Calculated properties

Calculations on an ordered monolayer of the alcohol C8H18O (R-OH → RO* + H*, R = octyl, H* on a surface anion) on clean (100) facet of MgO (3.79 molecules/nm², 1 per cell) with optB88-vdW on rev-vdW-DF2 geometries (remark: not checked against measurements; protons moved, so the layer isn't quite the equation's product) yield a grafting energy per molecule from the vapour onto the ungrafted surface (favourable when negative) of -1.59 eV. With rev-vdW-DF2, we obtain for an ordered monolayer of the alcohol C10H5F17O (R-OH → RO* + ½ H2, R = 1H,1H,2H,2H-perfluorodecyl) on bare Al(111) (2.9 molecules per nm², 1 per cell) (remark: not checked against measurements; a thicker slab binds a little more weakly) a grafting energy per molecule from the vapour onto the ungrafted surface (favourable when negative) of -1.72 eV and an areal reaction energy ΔE/A (uncoated surface and gas as reference, ΔE < 0 favorable) of -5.0 eV/nm². Calculations on an ordered monolayer of the carboxylic acid C12H24O3 (R-COOH → RCOO* + H*, R = 11-hydroxyundecyl, H* on a surface anion) on clean monoclinic ZrO2(-111) (2.25 molecules/nm², 1 per cell) with rev-vdW-DF2 (remark: not checked against measurements) yield a grafting energy per molecule from the vapour onto the ungrafted surface (favourable when negative) of -3.14 eV and an areal reaction energy ΔE/A (uncoated surface and gas as reference, ΔE < 0 favorable) of -7.1 eV/nm². With r²SCAN+rVV10 on rev-vdW-DF2 geometries, we obtain for an ordered monolayer of the alkyne C8H6 (R-C≡CH → RCC* + ½ H2, R = phenyl) on clean Ta(110) (3.72 molecules/nm², 2 per cell) (remark: not checked against measurements) a grafting energy per molecule from the vapour onto the ungrafted surface (favourable when negative) of -4.72 eV and a work function Φ of the uncoated substrate of 5.01 eV. With BEEF-vdW on rev-vdW-DF2 geometries, we obtain for an ordered monolayer of the phosphonic acid C6H7O3P (R-PO(OH)2 → RPO3H* + ½ H2, R = phenyl) on clean (110) facet of NiAl (4.33 molecules/nm², 2 per cell) (remark: not checked against measurements) a grafting energy per molecule from the vapour onto the ungrafted surface (favourable when negative) of -2.07 eV and a work function Φ of the uncoated substrate of 4.89 eV. With r²SCAN+rVV10 on rev-vdW-DF2 geometries, we obtain for an ordered monolayer of the carboxylic acid C19H38O2 (R-COOH → RCOO* + ½ H2, R = octadecyl) on clean Pt(111) (4.28 molecules/nm², 2 per cell) (remark: not checked against measurements) a grafting energy per molecule from the vapour onto the ungrafted surface (favourable when negative) of -1.90 eV and a work function Φ of the uncoated substrate of 5.84 eV. Calculations on an ordered monolayer of the alcohol C8H18O (R-OH → RO* + H*, R = octyl, H* on a surface anion) on bare SnO2(110) in the rutile structure (2.33 molecules/nm², 1 per cell) with r²SCAN+rVV10 on rev-vdW-DF2 geometries (remark: not checked against measurements; sensitive to the slab's thickness) yield a grafting energy per molecule from the vapour onto the ungrafted surface (favourable when negative) of -2.64 eV. Calculations on an ordered monolayer of the carboxylic acid C5H10O2 (R-COOH → RCOO* + ½ H2, R = butyl) on bare Rh(111) (4.6 molecules per nm², 2 per cell) with r²SCAN+rVV10 on rev-vdW-DF2 geometries (remark: not checked against measurements) yield a grafting energy per molecule from the vapour onto the ungrafted surface (favourable when negative) of -1.33 eV and a work function Φ of the uncoated substrate of 5.25 eV. Calculations on an ordered monolayer of the carboxylic acid C3H6O2 (R-COOH → RCOO* + ½ H2, R = ethyl) on clean Ni(111) (4.81 molecules/nm², 1 per cell) with r²SCAN+rVV10 on rev-vdW-DF2 geometries (remark: not checked against measurements) yield a grafting energy per molecule from the vapour onto the ungrafted surface (favourable when negative) of -1.31 eV and a work function Φ of the uncoated substrate of 5.02 eV. With optB88-vdW on rev-vdW-DF2 geometries, we obtain for an ordered monolayer of the sulfonic acid C8H18O3S (R-SO3H → RSO3* + H*, R = octyl, H* on a surface anion) on bare GaN(10-10) (2.43 molecules per nm², 2 per cell) (remark: not checked against measurements) a grafting energy per molecule from the vapour onto the ungrafted surface (favourable when negative) of -4.69 eV. With r²SCAN+rVV10 on rev-vdW-DF2 geometries, we obtain for an ordered monolayer of the phosphonic acid C18H39O3P (R-PO(OH)2 → RPO3H* + ½ H2, R = octadecyl) on clean Ru(0001) (3.17 molecules/nm², 1 per cell) (remark: not checked against measurements) a grafting energy per molecule from the vapour onto the ungrafted surface (favourable when negative) of -3.73 eV and a work function Φ of the uncoated substrate of 5.16 eV. Calculations on an ordered monolayer of the phosphonic acid C11H26NO3P (R-PO(OH)2 → RPO3H* + ½ H2, R = 11-aminoundecyl) on bare RuAl(110) (3.19 molecules per nm², 2 per cell) with rev-vdW-DF2 (remark: not checked against measurements; r2SCAN+rVV10's magnetism here may be an artefact) yield a grafting energy per molecule from the vapour onto the ungrafted surface (favourable when negative) of -2.92 eV, an areal reaction energy ΔE/A (uncoated surface and gas as reference, ΔE < 0 favorable) of -9.3 eV/nm² and a work function Φ of the uncoated substrate of 4.97 eV. With optB88-vdW on rev-vdW-DF2 geometries, we obtain for an ordered monolayer of the sulfonic acid C4H10O3S (R-SO3H → RSO3* + H*, R = butyl, H* on a surface anion) on bare wurtzite ZnO(10-10) (2.98 molecules/nm², 1 per cell) (remark: not checked against measurements) a grafting energy per molecule from the vapour onto the ungrafted surface (favourable when negative) of -3.35 eV. With BEEF-vdW on rev-vdW-DF2 geometries, we obtain for an ordered monolayer of the thiol C7H8S (R-SH → RS* + H*, R = benzyl, H* on a surface anion) on clean monoclinic HfO2(001) (3.79 molecules/nm², 2 per cell) (remark: not checked against measurements; the surface may rebuild to a lower form) a grafting energy per molecule from the vapour onto the ungrafted surface (favourable when negative) of -1.14 eV. Calculations on an ordered monolayer of the amine C8H19N (R-NH2 → RNH2*, R = octyl) on bare (1-102) surface of α-Al2O3 (2.74 molecules/nm², 2 per cell) with r²SCAN+rVV10 on rev-vdW-DF2 geometries (remark: not checked against measurements) yield a grafting energy per molecule from the vapour onto the ungrafted surface (favourable when negative) of -2.40 eV. With rev-vdW-DF2, we obtain for an ordered monolayer of the carboxylic acid C9H18O2 (R-COOH → RCOO* + ½ H2, R = octyl) on bare ZrN(100) (3.18 molecules per nm², 1 per cell) (remark: not checked against measurements) a grafting energy per molecule from the vapour onto the ungrafted surface (favourable when negative) of -3.47 eV, an areal reaction energy ΔE/A (uncoated surface and gas as reference, ΔE < 0 favorable) of -11.0 eV/nm² and a work function Φ of the uncoated substrate of 2.73 eV. With r²SCAN+rVV10 on rev-vdW-DF2 geometries, we obtain for an ordered monolayer of the phosphonic acid C4H11O3P (R-PO(OH)2 → RPO3H* + H*, R = butyl, H* on a surface anion) on clean (110) facet of RuO2 (2.55 molecules/nm², 1 per cell) (remark: not checked against measurements; r2SCAN+rVV10's magnetism here may be an artefact; without spin, though the layer may be magnetic) a grafting energy per molecule from the vapour onto the ungrafted surface (favourable when negative) of -4.15 eV. With optB88-vdW on rev-vdW-DF2 geometries, we obtain for an ordered monolayer of the phosphonic acid C6H2F5O3P (R-PO(OH)2 → RPO3H* + ½ H2, R = pentafluorophenyl) on bare Mo(110) (2.86 molecules per nm², 1 per cell) (remark: not checked against measurements) a grafting energy per molecule from the vapour onto the ungrafted surface (favourable when negative) of -3.21 eV. Calculations on an ordered monolayer of the alkene C10H20 (Ge-H* + R-CH=CH2 → Ge-CH2CH2R*, R = octyl) on Ge(111), with one H on each top Ge atom (3.61 molecules per nm², 1 per cell) with optB88-vdW on rev-vdW-DF2 geometries (remark: not checked against measurements) yield a grafting energy per molecule from the vapour onto the ungrafted surface (favourable when negative) of -2.22 eV. Calculations on an ordered monolayer of the amine C8H19N (R-NH2 → RNH2*, R = octyl) on clean (10-10) facet of AlN (3.24 molecules/nm², 1 per cell) with r²SCAN+rVV10 on rev-vdW-DF2 geometries (remark: not checked against measurements; protons moved, so the layer isn't quite the equation's product) yield a grafting energy per molecule from the vapour onto the ungrafted surface (favourable when negative) of -3.25 eV. With rev-vdW-DF2, we obtain for an ordered monolayer of the amine C10H6F17N (R-NH2 → RNH2*, R = 1H,1H,2H,2H-perfluorodecyl) on bare tetragonal SrTiO3(001), SrO-ended (3.3 molecules/nm², 1 per cell) (remark: not checked against measurements) a grafting energy per molecule from the vapour onto the ungrafted surface (favourable when negative) of -1.26 eV and an areal reaction energy ΔE/A (uncoated surface and gas as reference, ΔE < 0 favorable) of -4.2 eV/nm². Calculations on an ordered monolayer of the alcohol C10H5F17O (R-OH → RO* + ½ H2, R = 1H,1H,2H,2H-perfluorodecyl) on clean W(110) (2.83 molecules/nm², 1 per cell) with BEEF-vdW on rev-vdW-DF2 geometries (remark: not checked against measurements) yield a grafting energy per molecule from the vapour onto the ungrafted surface (favourable when negative) of -2.16 eV and a work function Φ of the uncoated substrate of 5.07 eV. Calculations on an ordered monolayer of the carboxylic acid C5H10O2 (R-COOH → RCOO* + H*, R = butyl, H* on a surface anion) on bare TiO2(110) in the rutile structure (3.49 molecules/nm², 2 per cell) with BEEF-vdW on rev-vdW-DF2 geometries (remark: not checked against measurements; sensitive to the slab's thickness; protons moved, so the layer isn't quite the equation's product) yield a grafting energy per molecule from the vapour onto the ungrafted surface (favourable when negative) of -1.42 eV. Calculations on an ordered monolayer of the phosphonic acid C4H11O3P (R-PO(OH)2 → RPO3H* + H*, R = butyl, H* on a surface anion) on unpassivated (010) face of β-Ga2O3 (1.46 molecules/nm², 1 per cell) with optB88-vdW on rev-vdW-DF2 geometries (remark: not checked against measurements; the uncoated surface has a lower, rebuilt form; protons moved, so the layer isn't quite the equation's product) yield a grafting energy per molecule from the vapour onto the ungrafted surface (favourable when negative) of -4.78 eV. With rev-vdW-DF2, we obtain for an ordered monolayer of the amine C12H27N (R-NH2 → RNH2*, R = dodecyl) on clean Ir(111) (3.93 molecules/nm², 1 per cell) (remark: not checked against measurements; a thicker slab probably binds a little more strongly) a grafting energy per molecule from the vapour onto the ungrafted surface (favourable when negative) of -2.14 eV and an areal reaction energy ΔE/A (uncoated surface and gas as reference, ΔE < 0 favorable) of -8.4 eV/nm². With BEEF-vdW on rev-vdW-DF2 geometries, we obtain for an ordered monolayer of the carboxylic acid C12H22O2 (R-COOH → RCOO* + ½ H2, R = undec-10-enyl) on clean Cu(100) (4.51 molecules/nm², 2 per cell) (remark: not checked against measurements) a grafting energy per molecule from the vapour onto the ungrafted surface (favourable when negative) of -1.39 eV and a work function Φ of the uncoated substrate of 4.73 eV. Calculations on an ordered monolayer of the amine C4H11N (R-NH2 → RNH2*, R = butyl) on clean Nb(110) (5.21 molecules/nm², 2 per cell) with rev-vdW-DF2 (remark: not checked against measurements) yield a grafting energy per molecule from the vapour onto the ungrafted surface (favourable when negative) of -1.08 eV, an areal reaction energy ΔE/A (uncoated surface and gas as reference, ΔE < 0 favorable) of -5.7 eV/nm² and a work function Φ of the uncoated substrate of 4.70 eV. Calculations on an ordered monolayer of the thiol C18H38S (R-SH → RS* + ½ H2, R = octadecyl) on unpassivated (001) face of β-Mo2N (5.54 molecules/nm², 1 per cell) with r²SCAN+rVV10 on rev-vdW-DF2 geometries (remark: not checked against measurements; r2SCAN+rVV10's magnetism here may be an artefact; the uncoated surface has a lower, rebuilt form) yield a grafting energy per molecule from the vapour onto the ungrafted surface (favourable when negative) of -3.54 eV. With r²SCAN+rVV10 on rev-vdW-DF2 geometries, we obtain for an ordered monolayer of the aminosilane C22H49NSi (O-H* + R-SiMe2(NMe2) → O-SiMe2R* + HNMe2, R = octadecyl) on Si(111), with one OH on each top Si atom (2.61 molecules/nm², 1 per cell) (remark: not checked against measurements) a grafting energy per molecule from the vapour onto the ungrafted surface (favourable when negative) of -2.13 eV. Calculations on an ordered monolayer of the aminosilane C16H37NSi (O-H* + R-SiMe2(NMe2) → O-SiMe2R* + HNMe2, R = dodecyl) on 4H-SiC (0001) bearing a single OH on each uppermost Si atom (3.05 molecules/nm², 1 per cell) with BEEF-vdW on rev-vdW-DF2 geometries (remark: not checked against measurements; on the hexagonally stacked one of this polytype's two terraces; the reference surface relaxed to a lower form) yield a grafting energy per molecule from the vapour onto the ungrafted surface (favourable when negative) of -0.55 eV. With rev-vdW-DF2, we obtain for an ordered monolayer of the carboxylic acid C19H38O2 (R-COOH → RCOO* + H*, R = octadecyl, H* on a surface anion) on clean hexagonal La2O3(0001) slab (3.74 molecules/nm², 2 per cell) (remark: not checked against measurements; includes a rearrangement of the surface) a grafting energy per molecule from the vapour onto the ungrafted surface (favourable when negative) of -3.39 eV and an areal reaction energy ΔE/A (uncoated surface and gas as reference, ΔE < 0 favorable) of -12.7 eV/nm². With rev-vdW-DF2, we obtain for an ordered monolayer of the alcohol C4H10O (R-OH → RO* + ½ H2, R = butyl) on clean (100) facet of TiN (4.48 molecules/nm², 2 per cell) (remark: not checked against measurements) a grafting energy per molecule from the vapour onto the ungrafted surface (favourable when negative) of -1.54 eV, an areal reaction energy ΔE/A (uncoated surface and gas as reference, ΔE < 0 favorable) of -6.9 eV/nm² and a work function Φ of the uncoated substrate of 3.18 eV.